According to rev-vdW-DF2, HCHO* decomposition to HCO* + H* over Rh(111) in the presence of coadsorbed ethylcyclopentadienyl (EtCp) at 1.9 nm⁻² (simulation cell of 1.57 nm² in the surface plane) (remark: not checked against measurements) has a reaction energy for separately adsorbed reactants and products of -0.66 eV.
At the HSE06 level, Ni at an interstitial site in 2H-molybdenum ditelluride (remark: a lower state may be missing; a charge may not be stable; this method missed its lab check) shows a lowest stable charge state of -1 e.
At the r2SCAN on r2SCAN+rVV10 geometries level, a C atom (bonded to 3 H and N; one of 2 alike) of intact adsorbed SiH3(NMe2) on hydroxylated monoclinic HfO2 (-111) facet with 2.3 terminal OH and 2.3 μ-OH groups per nm² (areal coverage of 0.76 per square nanometer) shows a ground-state Bader charge of C of 0.21 e, a Bader charge of C with the core hole (hole charge included) of -0.80 e, an adsorbate Bader electron gain in the core-hole state (overstates charge transfer) of 0.17 and an initial-state C 1s CLS range over like atoms (max − min) of 0.29 eV.
According to PBEsol, a single Mg adatom on Ta(110) (remark: the same calculation in r2SCAN+rVV10 missed its lab check on barriers) has an adatom migration barrier for hopping in the most favourable direction of 0.116 eV.
According to HSE06 on r2SCAN geometries, the F-43m InSb host with selenium incorporated at 3.12% of the antimony lattice positions (4.5×10²⁰ cm⁻³) (non-SOC calculation, ordered array of charge-neutral dopants, undoped r2SCAN+rVV10 cell parameters) (remark: not checked against measurements; the sampled k-points may miss some valleys) has a Fermi energy measured from the bottom of the conduction band in the dopant-free host with as many added electrons and a uniform neutralizing background of 0.973 eV.
At the r2SCAN+rVV10 level, the etch step F(g) → F (on its neighbour Si), with the surface's Si-Si parted (the first reaction of F• near the Ge-Si back bond of (*Si)2(*SiF)GeF; Ge in place of the reacting Si atom) on dimer-reconstructed Si(100)-(2×1) surface with each dimer atom capped by one F (lateral cell area of 1.18 nm²) shows a product-state length of the new Si-F bond of 1.63 Å.
At the r2SCAN+rVV10 level, a gain peak (mostly the O-H stretch of weakly hydrogen-bonded OH bonded to Ga) in the infrared difference spectrum (after less before, reacting groups only, field normal to the surface, 20 cm-1 line width) of the step O-HfCl3* + H2O → O-HfCl2(OH)* + HCl (earlier: HfCl4 binds at O-H and loses Cl as HCl) on amorphous InGaZnO4 with 6.9 OH per nm² (1.2 nm² cell) (remark: such values missed their lab check in r2SCAN+rVV10; one small patch, and a learned potential made the glass; other bonds also changed, which the equation doesn't show; the product may have lower forms) shows an ω_harm of 3697 cm-1.
According to r2SCAN, the As_Si–As_Si defect pair in nickel monosilicide (Pnma) (MnP-type, supercell with 96 lattice sites, 2.80 Å apart after relaxation, sites 2.65 Å apart in the perfect lattice, 2 host neighbours in common) (remark: not checked against measurements) has a binding energy (positive for attraction) of 0.011 eV.